When K3OBr (Pm-3m) is calculated with r²SCAN+rVV10 and r²SCAN, the Frohlich constant for electrons is 4.00, the electron-polaron binding energy E_b is 114 meV, the m*_pol (electron) is 0.97 m_e, the α_h is 8.94 and the average LO phonon energy is 27 meV.